Computed values

formula	symmetry	theory	result
La4Ga3Si	Pmm2	r2SCAN	shear modulus 31.6 GPa; Young's modulus E 79.0 GPa; Poisson's ratio ν 0.25; ρ_calc 5.97 g/cc; K 53.1 GPa; universal anisotropy factor AU 0.47
CsTlCuCl6	C2	r²SCAN+rVV10	formation enthalpy -1.2 eV/atom
Rh5PtGa6	Immm	r2SCAN	real dielectric function ε1(633 nm) 1.8; imaginary part of the dielectric constant at a wavelength of 633 nm 12
FeAuZn6	P4/mmm	r2SCAN	logarithmic derivative of the magnetic moment with respect to volume 0.82; K 116 GPa
(ClO2)RhF5	P21/c	r²SCAN+rVV10	formation enthalpy -1.1 eV/atom
Sr3TiNb4O15	Pc	r2SCAN	average QTAIM atomic volume of Sr 16.9 Å³; average QTAIM atomic volume of Ti 6.9 Å³; average QTAIM atomic volume of Nb 9.1 Å³; average QTAIM atomic volume of O 14.3 Å³
Na5(CN2)3	Im-3m	HSE06	calculated spin-resolved band gap (one channel) 4.93 eV
ScCrC2	P63/mmc	r2SCAN	average on-site plus induced spin moment μs per Cr 1.2 μB